{"compound": "Al2CO", "space_group": "P-6m2, #187", "method": "GW (G₀W₀@PBE)", "theoretical direct gap E_g,dir [eV]": 3.271}
{"compound": "RuMgO3", "space_group": "Pnma, #62", "method": "MACE-MPA-0 (machine-learned potential)", "bulk modulus B_0 [GPa]": 180}
{"compound": "TiZrBa2O6", "space_group": "P4/mmm, #123", "system": "+2% biaxial strain in the (100) plane, other dimensions held", "method": "PBEsol", "average nearest-neighbor distance ⟨d_NN⟩ [angstrom]": 2.199, "min. Ba–1NN distance [angstrom]": 2.878, "longest Ba–X distance (X = first-shell neighbor) [angstrom]": 2.937}
{"compound": "ordered In0.125Al0.875N", "space_group": "P3m1, #156", "system": "+2% biaxial strain in the (10-10) plane, other dimensions held", "method": "MACE-MPA-0+D3(BJ) (machine-learned potential)", "strain energy E_s [meV per atom]": 10.76, "average of the two in-plane principal stresses (tension taken as positive) [GPa]": 7.614}
{"compound": "MoTiNbN3", "space_group": "Amm2, #38", "system": "-1.6% biaxial strain in the (001) plane", "method": "PBEsol", "mean atomic volume [Å³ per atom]": 10}
{"compound": "GeZnO2", "space_group": "Cmmm, #65", "method": "PBE", "lowest zone-center optical phonon frequency (negative if imaginary) [1/cm]": -180.9}
{"compound": "WTe2", "system": "isolated sheet, -1.6% uniaxial strain in its plane, at right angles to a shortest lattice vector", "method": "r2SCAN", "ionization energy [eV]": 4.8}
{"compound": "ordered Hf0.75Ti0.25N", "space_group": "Pm-3m, #221", "method": "MACE-MPA-0 (machine-learned potential)", "aggregate compressional wave velocity V_P [km/s]": 6.258, "polycrystalline transverse sound velocity [km/s]": 3.403, "θ_D from the mean sound velocity [K]": 504.6}
{"compound": "ZnCoTe2", "space_group": "P-4m2, #115", "system": "+1.5% biaxial strain in the (001) plane", "method": "PBEsol+U", "magnetization M [μB per atom]": 0.0}
{"compound": "zinc-blende GaN", "system": "at 4 GPa", "method": "PBEsol", "mean high-frequency relative permittivity": 5.818, "lab value": "GaN (zinc blende, F-43m) at ambient pressure: electronic permittivity = 5.35 (single crystal, 300 K)"}
{"compound": "HfSnSi2O8", "space_group": "Cmmm, #65", "method": "PBE", "formation energy from the elements [eV/atom]": -2.4}
{"compound": "tetragonal TiPbO3", "space_group": "P4mm, #99", "system": "-1.2% biaxial strain in the (001) plane", "method": "GW (G₀W₀@PBE)", "theoretical bandgap [eV]": 3.3}